First-principles data

Compound, Space group, System, Method, Remark, Specific surface energy [J/m2]
Cu2 Li1 Se4 Ta1, P4̄2m, (102)-oriented surface, r2SCAN meta-GGA, -, 0.39
Sc4GaS2, Cmcm, (131) surface, r2SCAN+rVV10, -, 1.31
In5AsP4, I-4, (210) surface, r2SCAN+rVV10, -, 0.81
Rb3TlO3, P21/c, (001) surface, r2SCAN meta-GGA, -, 0.31
Al1 La2 Pd2, C2/c, (100)-oriented surface, r2SCAN meta-GGA, -, 0.96
In1 Sc1 Zr2, P4/mmm, (112)-oriented surface, r2SCAN+rVV10, -, 1.85
Al1 N3 Y4, P6₃/mmc, (0001)-oriented surface, r2SCAN+rVV10, -, 1.76
Ga1 Li2 Ni1, F4̄3m, "(331)-oriented surface, ISPIN = 1", r2SCAN meta-GGA, -, 0.98
Fe13 Re3, Amm2, (211)-oriented surface, r2SCAN meta-GGA, -, 2.88
Bi1 Ge1 Pr1, Cmcm, (151)-oriented surface, r2SCAN+rVV10, -, 0.91
F4 Hg1 Rb2, I4/mmm, (110)-oriented surface, r2SCAN meta-GGA, may be polar, 0.73
Sb2 Ti1, I4/mcm, (112)-oriented surface, r2SCAN+rVV10, -, 1.07
F4 Si1, I4̄3m, (211)-oriented surface, r2SCAN+rVV10, -, 0.12
Si7C, P-43m, (311) surface, r2SCAN+rVV10, -, 1.45
Ag3 K1 La20 S32, I4̄, (110)-oriented surface, r2SCAN meta-GGA, -, 0.62
LaCuSi, P63/mmc, (10-13) surface, r2SCAN meta-GGA, -, 1.22
Fe2 Pt1, I4₁/amd, (118)-oriented surface, r2SCAN meta-GGA, -, 2.03
Ir2 La1 O6, P3̄1m, (0001)-oriented surface, r2SCAN meta-GGA, -, 1.02
Al2 Hf5 N3, R3̄m, (011̄5)-oriented surface, r2SCAN+rVV10, -, 2.09
Eu1 La2 O3, P3̄m1, (101̄1)-oriented surface, r2SCAN+rVV10, -, 1.12
Ni7 Pd1, Fm3̄m, (110)-oriented surface, r2SCAN meta-GGA, -, 2.26
Rh1 Sb1 Se1, P2₁3, (210)-oriented surface, r2SCAN+rVV10, -, 1.49
As1 Mg1 P1 Sn1, I2₁2₁2₁, (001)-oriented surface, r2SCAN+rVV10, -, 0.88
BaTa2O6, Pmc21, (021) surface, r2SCAN meta-GGA, -, 1.13